Calculated properties

With transition-state theory on r²SCAN+rVV10, we obtain for the reaction O-SiHCl2* + H2O → O-SiHCl(OH)* + HCl (co-reactant's ligand exchange; following O-H* + SiHCl3 → O-SiHCl2* + HCl; the grafted Si is bonded to one O of the surface) on amorphous SiO₂ surface with an OH density of 4.1 nm⁻² (1.45 nm² supercell) (remark: this method missed its lab check on barriers; one patch of a glass that a learned potential made) a log10[k(300 °C)/s⁻¹], starting from the adsorbed state of 6.4 and a log10[k(400 °C)/s⁻¹], starting from the adsorbed state of 7.1.